| Compound | Case | Method | Remark | Result |
|---|---|---|---|---|
| α-cristobalite SiO2(101) with 4.9 single silanols per nm² | reaction O-Fe(C5H5)* + H2S → O-Fe(SH)* + CpH (co-reactant's ligand exchange; following O-H* + FeCp2 → O-Fe(C5H5)* + CpH; the grafted Fe is bonded to one O and one OH of the surface), 1.63 nm² cell | rev-vdW-DF2//r2SCAN+rVV10 | r2SCAN+rVV10 missed its lab check on barriers | activation barrier (from the adsorbed state) 0.56 eV; transition-state energy (relative to the separated reactants) 0.08 eV; reverse barrier (from the adsorbed products) 0.96 eV; overall barrier (largest rise from any state to a later one, desorption included) 1.04 eV |
| otherwise unpassivated GaSb(110) surface | reaction C2H5* + H* → C2H6(g) (recombinative desorption) at two top atoms that face each other across a trough (Ga-C2H5 and Sb-H), 1.58 nm² surface cell | HSE06-D3(BJ)//r2SCAN+rVV10 | r2SCAN+rVV10 missed its lab check on barriers | activation barrier 1.05 eV; reverse barrier (from the adsorbed products) 2.02 eV |
| Si(110), with one H on each top Si atom | etch step H2O2(g) → H2O (near the surface, with no covalent bond to it) + O (on the site's own Si and its neighbour Si), with the surface's Si-Si (the named bond) parted (the first reaction of H2O2 near the Si-Si chain bond of (*Si)(*SiH)Si(OH)2; once the site has reacted with 1 H2O), 1.25 nm² cell | rev-vdW-DF2//r2SCAN+rVV10 | r2SCAN+rVV10 missed its lab check on barriers; another bond may react more easily | activation barrier (from the adsorbed state) 0.60 eV; transition-state energy (relative to the separated reactants) 0.02 eV; reverse barrier 5.19 eV |
| β-Si3N4(0001) with 6.0 NH2 and 6.0 NH per nm² | reaction Ta-N-H* + AlMe3 → Ta-N-AlMe2* + CH4 (next cycle's ligand exchange; following N-H* + TaCl5 → N-TaCl4* + HCl and then N-TaCl4* + NH3 → N-TaCl3(NH2)* + HCl and then N-TaCl3(NH2)* + NH3 → N-TaCl2(NH2)2* + HCl and then N-TaCl2(NH2)2* + NH3 → N-TaCl(NH2)3* + HCl and then N-TaCl(NH2)3* + NH3 → N-Ta(NH2)4* + HCl; the grafted Ta is bonded to one NH of the surface), 1.50 nm² cell | rev-vdW-DF2//r2SCAN+rVV10 | r2SCAN+rVV10 missed its lab check on barriers | activation barrier (largest rise from a minimum to a saddle) 1.15 eV; transition-state energy (relative to the separated reactants) -0.37 eV; reverse barrier (from the adsorbed products) 1.85 eV |
| GaAs(111)B-2×2 free of foreign adsorbates | reaction Zn(C2H5)2(g) → ZnC2H5* + C2H5* (dissociative adsorption) at two atoms of one trimer (bare As and bare As), 1.66 nm² surface cell | rev-vdW-DF2//r2SCAN+rVV10 | r2SCAN+rVV10 missed its lab check on barriers | activation barrier (from the adsorbed state) 0.73 eV; transition-state energy (relative to the separated reactants) 0.32 eV; reverse barrier 1.34 eV; overall barrier (largest rise from any state to a later one) 0.73 eV |
| dimerized diamond(100)-(2×1) surface with a full monolayer of H, one per dimer atom | etch step (*C)2(*CH)CH + Cl(g) → (*C)2(*CH)C• + HCl(g) (Cl• taking H), 1.01 nm² surface cell | rev-vdW-DF2//r2SCAN+rVV10 | r2SCAN+rVV10 missed its lab check on barriers; no saddle was found; semilocal DFT tends to lower or remove radicals' barriers; the gas has taken charge in one state, which semilocal DFT tends to put too low | activation barrier (from the adsorbed state) 1.07 eV |
| Si0.5Ge0.5(100)(2×1) with two H per dimer (one on each atom) | etch step (*Si)2GeH2 → the surface without it + GeH2(g) (GeH2 leaving; once the site has reacted with 1 H2), at the Ge that starts bonded to H at 1.53, H at 1.54, Si at 2.39 and Si at 2.40 Å, whose 2.40 Å bond breaks, whose 2.39 Å bond breaks, 1.22 nm² cell | HSE06-D3(BJ)//r2SCAN+rVV10 with a ωB97M-V cluster correction | r2SCAN+rVV10 missed its lab check on barriers; no saddle was found; one random arrangement of the alloy | activation barrier 4.46 eV |
| Ge(001)-(2×1)-H surface | reaction Ga(CH3)3(g) + H* → Ga(CH3)2* + CH4(g) (exchange with a surface group; the two bonds swap partners) at a surface Ge atom, 2.56 nm² surface cell | RPBE//r2SCAN+rVV10 | not checked against measurements | activation barrier (from the adsorbed state) 0.92 eV; transition-state energy (relative to the separated reactants) 1.19 eV; reverse barrier (from the adsorbed products) 1.80 eV; overall barrier (largest rise from any state to a later one, desorption included) 1.19 eV |